Calculated properties

HfZrSTeSe2 in Pm, no. 6 (ε_biax = -1.5% in the (100) plane) was studied in HSE06+D3(BJ) (remark: doubtful), where its theoretical band gap equals 0.28 eV. Within optPBE-vdW, carbon bisulfide (CS2) in P4_2/mnm, no. 136 is found to have an atomic volume of 28.3 Å³/atom. Pt2Ge3Se5 in R-3m, no. 166 (under 3 GPa pressure) was studied in HSE06 (remark: doubtful), where its D(E) averaged from about 0.2 eV below to about 0.2 eV above EF equals 0.339 states/eV per atom. Within MS2, NbTa in Cmmm, no. 65 is found to have an atomic volume of 17.8 Å³/atom. LaYAgAl in P4mm was studied in HSE06, where its theoretical band gap equals 0.00 eV. Within SevenNet-l3i5 (machine-learned potential), Mo2Ga2C in P6_3/mmc, no. 194 (uniaxially strained by +1.6% along [0001]) is found to have an atomic volume of 14.9 Å³/atom. Within MVS, Zr2VS4Se2 in Cm, no. 8 is found to have a D(E) averaged from about 0.2 eV below to about 0.2 eV above EF of 0.431 states/eV per atom, a DOS spin polarization near EF of 97.68 % and a largest atomic spin magnetic moment of 1.255 μB. Na2SiMoN4 in I-4, no. 82 (ε_biax = +4.5% in the (001) plane) was studied in PBEsol (remark: doubtful), where its directionally averaged hole effective mass (harmonic mean) equals 1.742 m0. In3Ga3S2Te4 in Cm, no. 8 was studied in r²SCAN+D3(BJ), where its E_form equals -0.48 eV/atom. Within r2SCAN, Al in Im-3m (at 5 GPa) is found to have a unit-cell edge length a of 3.128 Å, a calculated density of 2.929 g/cc, a nearest-neighbor distance averaged over all atoms of 2.709 Å, a smallest first-neighbour distance of aluminum of 2.709 Å, a maximum distance from Al to its first-shell neighbors of 2.709 Å and a ΔV/V0 of -5.260 %. When Al (fcc, Fm-3m) at ambient pressure is measured, the density is 2.7 g/cm³. Lu3TlC in Pm-3m, no. 221 was studied in PBEsol, where its D(E) averaged from about 0.2 eV below to about 0.2 eV above EF equals 0.116 states/eV per atom, its Voigt–Reuss–Hill shear modulus equals 80.09 GPa, its E_VRH equals 187.6 GPa, its elastic stiffness c11 equals 216.1 GPa, its elastic stiffness c12 equals 34.52 GPa and its elastic stiffness c44 equals 73.67 GPa. Within GAM, C16H10ZnN4O2 in P-1, no. 2 (uniaxially strained by -2.4% along [100]) (remark: doubtful) is found to have an average electron effective mass of 6.16 m0. Nb8Au in I4/mmm, no. 139 was studied in LDA, where its theoretical band gap equals 0.00 eV. Rb2PdH6 in Fm-3m was studied in HSE06, where its νH equals 0.281, its speed of sound (longitudinal, polycrystalline) equals 2.833 km/s, its shear sound speed (polycrystalline) equals 1.564 km/s and its θD from the mean sound velocity equals 199.7 K. Within HSE06, Ca2NbO4 in I4/mmm (remark: without LO-TO splitting) is found to have an ω_max(Γ) of 689 cm^-1. Ni3Ga in Fm-3m, no. 225 was studied in OFR2, where its E_form equals -0.25 eV/atom. Within r2SCAN, Sc4PSe3 in I4/mmm, no. 139 (using the Sc4AsSe3 cell parameters) is found to have an elastic stiffness c33 of 160.0 GPa, an elastic stiffness c44 of 38.57 GPa, a νH of 0.239, a speed of sound (longitudinal, polycrystalline) of 5.726 km/s, a shear sound speed (polycrystalline) of 3.352 km/s and a θD from the mean sound velocity of 404.7 K. BaCaMo2O8 in I-4 was studied in r2SCAN, where its calculated density equals 4.616 g/cc, its nearest-neighbor distance averaged over all atoms equals 1.915 Å, its unit-cell edge length a equals 5.449 Å, its cell length c equals 12.05 Å and its average distance from the Ba site to its 8 nearest neighbors equals 2.689 Å. Within PBEsol, Cd2Mg5S4Se3 in R3m is found to have an atomic volume of 24.7 Å³/atom. Within HSE06, MgAgZn2Te4 in Ama2, no. 40 is found to have an atomic volume of 30.8 Å³/atom. Within r²SCAN+SOC, KBaMo6Se6 in P-6, no. 174 (using the KBaMo6Te6 cell parameters) is found to have a D(E) averaged from about 0.4 eV below to about 0.4 eV above EF of 0.313 states/eV per atom. KNaMnH6 in P4/nmm, no. 129 was studied in PBEsol, where its total magnetic moment per atom equals 0.33 μ_B/atom. In2Ga2SSe3 in Pm, no. 6 was studied in r²SCAN+D3(BJ), where its theoretical band gap equals 1.10 eV. Within HSE06, CsCl-type NiHf is found to have a theoretical band gap of 0.00 eV.